Calculated properties

tetragonal Al2GaInN4(100) surface [I-4, tetragonal], film thickness 6.8 Å
functional: PET-OMat-S (machine-learned potential)
surface energy σ: 2.42 J/m²

orthorhombic rhodium ditelluride(100) surface [Pnnm, orthorhombic], film thickness 10.8 Å
functional: revPBE
remark: doubtful: it includes the strain energy of another functional's geometry
surface energy σ: 0.75 J/m²